LDA predicts that Cu substituting for Ag in Ca2AgGa3Ge4 (P-4m2) (25% Cu) has an electronic DOS in a window of about ±0.4 eV centered on the Fermi energy of 0.303 states/eV per atom.

HSE06 gives Ir-site Bi in A15 Cr3Ir (1 in every 8 substituted) an electronic DOS in a window of about ±0.4 eV centered on the Fermi energy of 0.784 states/eV per atom.

r²SCAN predicts that Co-site Fe (site 4 of 8) in Rh5Co8Ni3 (P3m1) (4.17% Fe-doped) has an electronic DOS in a window of about ±0.4 eV centered on the Fermi energy of 0.933 states/eV per atom, a spin polarization ratio near the Fermi energy of -42.56 %, a net spin magnetization integrated over the cell of 58.73 μ_B and a largest local spin magnetic moment μ_spin of 3.121 μ_B.

r²SCAN predicts that neutral Cu in an interstitial position in AmOBr (P4/nmm) (24-atom simulation cell) (remark: doubtful) has an electronic DOS in a window of about ±0.4 eV centered on the Fermi energy of 0.680 states/eV per atom and a spin polarization ratio near the Fermi energy of 100 %.

optB88-vdW gives a neutral Nb monovacancy in NbCoNiAl (F-43m) (32-atom simulation cell) an electronic DOS in a window of about ±0.4 eV centered on the Fermi energy of 0.951 states/eV per atom, a spin polarization ratio near the Fermi energy of -3.65 %, a net spin magnetization integrated over the cell of 2.315 μ_B and a largest local spin magnetic moment μ_spin of 0.348 μ_B.

r²SCAN gives neutral Y on the Au site in Y2Rh3Au (R-3m) (24-atom simulation cell) an electronic DOS in a window of about ±0.4 eV centered on the Fermi energy of 0.725 states/eV per atom.

GGA-PBEsol gives Pt substituting for Au (14-fold site) in Ca4Au3Sb (I4/mmm) (1 in 12) (remark: doubtful) an electronic DOS in a window of about ±0.4 eV centered on the Fermi energy of 0.461 states/eV per atom.

OFR2 gives LuHf2In5 (Cmmm) an electronic DOS in a window of about ±0.4 eV centered on the Fermi energy of 0.604 states/eV per atom.

GGA-PBEsol gives a neutral Si monovacancy in La4Si3 (I-43d) (28-atom simulation cell) an electronic DOS in a window of about ±0.4 eV centered on the Fermi energy of 0.769 states/eV per atom.

r²SCAN gives B-site N in hexagonal NbB2 (1 in every 16 substituted) an electronic DOS in a window of about ±0.4 eV centered on the Fermi energy of 0.358 states/eV per atom.

mBEEF gives Ti2InN MAX phase an electronic DOS in a window of about ±0.4 eV centered on the Fermi energy of 0.511 states/eV per atom.

HSE12s predicts that Bi-site Ge (9-fold site) in Ca5Bi3O (Fmmm) (1 in every 12 substituted) has an electronic DOS in a window of about ±0.4 eV centered on the Fermi energy of 0.138 states/eV per atom.

GGA-PBEsol predicts that Ca3NTe (Pm-3m) has an electronic DOS in a window of about ±0.4 eV centered on the Fermi energy of 0.467 states/eV per atom.

vdW-DF predicts that neutral H in an interstitial position in Ti3Nb2 (I4/mmm) (25-atom simulation cell) has an electronic DOS in a window of about ±0.4 eV centered on the Fermi energy of 1.424 states/eV per atom.

r²SCAN predicts that neutral Ba on the La site in BaLaTe2 (P4/mmm) (32-atom simulation cell) (remark: doubtful) has an electronic DOS in a window of about ±0.4 eV centered on the Fermi energy of 0.536 states/eV per atom.

vdW-DF3-opt1 predicts that IrPtSi (F-43m) has an electronic DOS in a window of about ±0.4 eV centered on the Fermi energy of 0.320 states/eV per atom.